Simulation summary

Formula; Space group; System; experiment; Theory; Result
CrTiOBr₇; #42; -; -; GGA-PBE; ΔEf -1.05 eV atom⁻¹
RbAlF4; P-62m; -; -; r²SCAN+rVV10; "shear elastic modulus 27 GPa; Young's modulus (Y) 67 GPa"
LiPdSn₂Bi₂; #22; -; -; GGA-PBE; ΔEf -0.23 eV atom⁻¹
K2SnBr6; P4/mnc; -; -; HSE; theoretical minimum direct energy gap 2.63 eV
Sc₂ZrNi₄Si₄; #71; -; -; GGA-PBE; mean atomic volume 14.3 Å³/atom
NaAgS; #70; -; -; GGA-PBE; bulk modulus 31 GPa
delta-titanium hydride; #225; -; "density = 3.75 g/cm³ (fcc); TiH2 (phase not stated): cohesive energy = 3.59 eV per atom"; r²SCAN; "density ρ 3.88 g cm⁻³; formation energy ΔEcp relative to the most competing phases -64 meV/atom; crystal binding energy relative to isolated atoms 3.66 eV atom⁻¹; total density of states (TDOS) at EF 0.50 per eV per atom"
BaCo3Al2O7; Cm; -; -; r²SCAN+U; "site magnetic moment (max.) 2.60 Bohr magnetons; magnetisation μ0M 0.22 T; min(E_non-FM) − EFM -35.3 meV per magnetic atom"
CuSiB₆; #64; element: Cu; -; a learned potential, harmonic, on a structure that the potential relaxed and DFT didn't; "frequency of the softest zone-centre optic mode with a machine-learning interatomic potential (negative when imaginary) -34 cm-1; maximum phonon frequency at Γ from a machine-learned interatomic potential (no NAC) 991 cm-1; MLIP-predicted frequency of the softest cell-doubling mode (negative for an unstable mode) -34 cm-1; most negative phonon frequency (MLIP, 0 if no imaginary modes) -34 cm-1; phonon ω_max (MLIP) 991 cm-1"
Zr₂Al₃C₄; #187; -; Zr2Al3C4 (P63mc): bulk modulus = 195 GPa (ceramic); r²SCAN; bulk modulus 194 GPa
RbPN2; Fd-3m; -; -; r²SCAN; ΔEf -0.59 eV atom⁻¹
LiYTe₂; #141; -; -; r²SCAN; theoretical minimum direct energy gap 1.31 eV